We ran MS-B86bl on Al2WNb3B2 [P3m1] and found that its DOS within ~0.2 eV of EF is 0.364 states/eV per atom.
We ran HSE06 on VNi4S4 [I-42m] and found that its calculated E_gap is 0.00 eV.
When BaNiPdP4 [I-4m2] is calculated with HSE06, the volume is 18.5 Å3/atom.
When Tl2Zn4NbTa [P4/mmm] is calculated with r²SCAN, the lattice parameter a is 4.122 Å, the c-axis lattice parameter is 16.09 Å, the calculated density is 11.47 g/cm3, the average nearest-neighbor distance is 2.875 Å, the minimum first-shell distance around Ta is 2.871 Å and the longest center-to-vertex distance in the Ta coordination polyhedron is 2.915 Å.
We ran r²SCAN on TlSbTe2 (thallium antimony telluride) [R-3m] (at 1.5 GPa) and found that its lattice parameter a is 4.419 Å, its c-axis lattice parameter is 23.26 Å, its calculated density is 7.362 g/cm3, its average nearest-neighbor distance is 3.143 Å, its minimum first-shell distance around Te is 3.076 Å and its longest center-to-vertex distance in the Te coordination polyhedron is 3.342 Å. In experiments on TlSbTe2 (F5_1, R-3m) at ambient pressure, a = 4.439, c = 23.2 Å. In experiments on TlSbTe2 (R-3m) at ambient pressure, the density is 7.34 g/cm³ (X-ray density).
When Au7Ag2 [P-31m] is calculated with BEEF-vdW, the DOS within ~0.2 eV of EF is 0.264 states/eV per atom.
We ran r²SCAN on ZrS (zirconium monosulfide) [P4/nmm] and found that its lattice parameter a is 3.599 Å, its c-axis lattice parameter is 5.560 Å, its calculated density is 5.686 g/cm3, its average nearest-neighbor distance is 2.622 Å, its minimum first-shell distance around S is 2.622 Å and its longest center-to-vertex distance in the S coordination polyhedron is 2.870 Å. Measurements on it find a = 3.55, c = 6.31 Å (tetragonal).
When NaClF [I4/mmm] (-1.6% biaxial strain in the (110) plane) is calculated with r²SCAN, the electron effective mass m* is 1.07 m_e.
We ran r²SCAN on Hg2Cd4SeTe5 [Cm] and found that its volume is 34.3 Å3/atom.
We ran r²SCAN on YRu3Si2 [P6/mmm] (-2% biaxial strain in the (10-10) plane) and found that its volume is 15.6 Å3/atom.
When MnAl [Pm-3m] (-0.5% biaxial strain in the (110) plane) is calculated with SevenNet-l3i5 (machine-learned potential), the volume is 12.7 Å3/atom.
We ran r2SCANh on CdI2-type SiS2 [P-3m1] (+4.5% shear strain between [0001] and [11-20]) and found that its calculated direct gap Eg,dir is 2.903 eV.